{"formula": "wurtzite zinc oxide", "sg": "P6_3mc", "case": "Mg(Zn), neutral, defect concentration 1 × 10²⁰ cm⁻³", "xc": "r2SCAN + T-matrix and Boltzmann transport", "remark": "this method missed its lab check", "average phonon-defect relaxation rate 1/τ at 1.5 THz, mass mismatch only [ns⁻¹]": 0.32, "average phonon-defect relaxation rate 1/τ at 2 THz, mass mismatch only [ns⁻¹]": 0.98, "average phonon-defect relaxation rate 1/τ at 3 THz, mass mismatch only [ns⁻¹]": 8.9, "average phonon-defect relaxation rate 1/τ at 4 THz, mass mismatch only [ns⁻¹]": 24}
{"formula": "amorphous InGaZnO4 with 6.9 OH per nm²", "case": "band of the O-H stretch of OH bonded to Ga and In (2 modes per cell), 1.2 nm² cell", "xc": "DFT-PBEsol", "remark": "such values missed their lab check in r2SCAN+rVV10; one small patch, and a learned potential made the glass", "intensity-weighted centroid of the harmonic frequencies [cm⁻¹]": 3683}
{"formula": "α-alumina", "case": "Ga(Al)–H(i) pair, charge +1, C1 symmetry, local vibrational mode: the 2nd highest of 3, a bend or wag of H across its bond to O", "xc": "PBEsol at r2SCAN's lattice", "mode frequency (harmonic) [cm⁻¹]": 1269}
{"formula": "dissociation of adsorbed SiH into adsorbed H and Si on Si-terminated tetragonal WSi2(112)", "xc": "r2SCAN+rVV10//rev-vdW-DF2", "remark": "the same calculation in rev-vdW-DF2 missed its lab check", "activation barrier relative to the adsorbed reactant [eV]": 0.47}
{"formula": "F-covered monoclinic HfO2(-111), 18.3 F atoms/nm²", "case": "ligand transfer F* + Sn(acac)2 → acac* + SnF(acac), which hands acac to a top Hf atom (originally bonded to 5 F and 3 O), 1.31 nm² supercell", "xc": "r2SCAN+rVV10", "remark": "this method missed its lab check on barriers; a lower path may exist; crowded by its periodic images; the starting site has a lower form; the surface is metastable, as it has a lower form", "Ea from the adsorbed state [eV]": 0.25, "ETS − E_separated reactants [eV]": -0.58, "barrier for the reverse step, starting from the adsorbed products [eV]": 1.39}
{"formula": "gas-phase dissociative electron attachment e⁻ + Ru(EtCp)(CO)2 → Ru(CO)2⁻ + EtCp", "xc": "ωB97M-V//ωB97X-D3(BJ)", "remark": "not checked against measurements", "thermochemical onset at 0 K [eV]": 2.99}
{"formula": "amorphous Si3N4 with 4.3 NH2 and 4.3 NH per nm²", "case": "reaction [C2H3O2]* + Mo(MeCp)(CO)2(NO) → [C2H3O2]Mo(MeCp)(CO)(NO)* + CO (Mo(MeCp)(CO)2(NO) = dicarbonyl(methylcyclopentadienyl)(nitrosyl)molybdenum) at a full inhibitor layer of acetic acid (bound by AcOH + NH2* → C2H3O2* + NH3; 4.3 per nm²), less one molecule per cell,, 1.16 nm² cell", "xc": "r2SCAN+rVV10", "remark": "one patch of a glass that a learned potential made; the slab has a lower form", "transition-state Bader charge of the reacting O atom [e]": -1.26, "transition-state Bader charge of the reacting Mo atom [e]": 1.58, "transition-state Bader charge of the reacting C atom [e]": 1.01}
{"formula": "gas-phase dissociative ionization e⁻ + CH2NMe2 → CH3N(CH)CH3 + H⁺ + 2 e⁻", "case": "parent molecule: dimethylaminomethyl radical", "xc": "ωB97M-V//ωB97X-D3(BJ)", "remark": "not checked against measurements", "thermochemical onset at 0 K [eV]": 16.42}